DFT results

| Crystal | Symmetry | Case | Functional | Result |
|---|---|---|---|---|
| trinickel silicide | R-3m | Au-for-Ni substitution, biaxial ε∥ = +1.2% on (111), 8.33% Au | PBEsol | density of states within about 0.4 eV of the Fermi energy 0.463 states/eV per atom |
| Ge3C | R3m | neutral C vacancy, 28-atom cell | PBE | density of states within about 0.4 eV of the Fermi energy 0.189 states/eV per atom |
| ordered Sn0.25Si0.625Ge0.125 | P3m1 | - | PBE | density of states within about 0.4 eV of the Fermi energy 0.083 states/eV per atom; mixing energy relative to SnGe3 and SnSi3 in the P3m1 structure 11.34 meV per atom |
| ordered Ga0.5Al0.5Bi | P3m1 | - | PBEsol | density of states within about 0.4 eV of the Fermi energy 0.085 states/eV per atom |